DFT results

[DFT-PBE] Co2K5S6 (C2/m, monoclinic): formation energy from the elements = -0.8 eV/atom
[the learned potential PET-OMat, at its own relaxed structure and not DFT's] Li9Pb5Sm2 (C2, monoclinic): equilibrium volume predicted by a machine-learned interatomic potential = 21.88 Å³/atom, MLIP formation energy (MLIP-relaxed structures) = -0.323 eV/atom, MLIP energy above competing phases (MLIP-relaxed structures) = 94 meV per atom
[derived from G0W0 with the Wannier-Mott model (from r2SCAN)] LaNb2O6V (Amm2, orthorhombic): calculated optical bandgap mismatch relative to a target of 2.1 eV = 0.62 eV
[DFT-r2SCAN] Co3Mg2Zn (P6_3/mmc, hexagonal): formation energy from the elements = 0.0 eV/atom
[DFT-r2SCAN] GeIr3RhSi3 (Pm, monoclinic), spin polarization neglected: compression modulus = 212 GPa
[DFT-r2SCAN] Hf3Mo2N3 (I4/mmm, tetragonal), spin polarization neglected: shear modulus G = 170 GPa, modulus of elasticity = 423 GPa
[r2SCAN+U] NiO4S (Cmcm, orthorhombic): crystal density = 4.00 g/cm^3 [lab value: density = 4.01 g/cm³ (orthorhombic (I), X-ray density, X-ray diffraction)]
[r2SCAN+U] Li5Fe3O8 (C2): V/N = 9 Å³/atom
[r2SCAN+U] AgCl6LiV2 (R3, rhombohedral): formation energy from the elements = -1.5 eV/atom
[DFT-r2SCAN] AgF6MgV (Imma, orthorhombic): crystal density = 3.62 g/cm^3, energy relative to competing phases = 59 meV per atom, E_coh = 4.59 eV/atom
[DFT-r2SCAN] Li7Sn (Im-3m, cubic): total magnetic moment per atom = 0.1 μB/atom
[DFT-HSE06] CKN (Imm2, orthorhombic): calculated direct band gap = 7.55 eV
[DFT-r2SCAN] GeNaO4Rh (Pmmn, orthorhombic): V/N = 12 Å³/atom
[r2SCAN+rVV10] KNbO8Ta2 (Cmcm, orthorhombic): V/N = 15 Å³/atom
[r2SCAN+U fit to orders, mean field] calcite-type BFeO3, transition: Néel: MFA antiferromagnetic transition temperature T_N by energy-mapping analysis = 413 K
[DFT-r2SCAN] EuLuN2 (P4/mmm, tetragonal): site magnetic moment (max.) = 6.11 μ_B, net magnetization = 1.20 T, magnitude of the spin polarization at the Fermi level = 100 %, energy advantage of parallel spin alignment over the best alternative arrangement = 6 meV per magnetic atom
[DFT-r2SCAN] Co2NiSe2 (I4/mmm, tetragonal): V/N = 20 Å³/atom
[DFT-PBE] defect pyrochlore CsO6TaTe (Imma, orthorhombic): V/N = 16 Å³/atom
[r2SCAN+rVV10] Ac2AsBi (Fd-3m, cubic): crystal density = 8.39 g/cm^3, energy relative to competing phases = 24 meV per atom, E_coh = 4.83 eV/atom, density of states at the Fermi level = 0.03 per eV per atom
[spin-polarised G₀W₀@HSE06] delafossite AgCrO2 (R-3m, rhombohedral), start: HSE06: height of the lowest empty d state above the conduction band bottom from one-shot GW on top of HSE06 = 0.24 eV
[DFT-r2SCAN] MgOsSi (Pnma): formation energy from the elements = -0.4 eV/atom
[r2SCAN+U] LiMnF3 (P6322): formation energy from the elements = -3.0 eV/atom
[DFT-r2SCAN] Be2Co2Zr (C2/m, monoclinic): calculated band gap E_g = 0.0 eV
[DFT-r2SCAN] SrMn2AsF3 (I-4m2): stabilization energy of the most stable spin configuration found, collinear or not, relative to the trial's own configuration = 9.8 meV per magnetic atom, noncollinear stabilization energy with the crystal structure held fixed = 0.0 meV per magnetic atom, energy gain of noncollinear order over the lowest collinear state = 0.0 meV per magnetic atom, energy gain of noncoplanar order over the lowest coplanar or collinear state = 0.0 meV per magnetic atom, ΔE = E(FM) − E(lowest order, noncollinear included) = 353 meV per magnetic atom, magnetization allowing for noncollinear spins = 0.00 T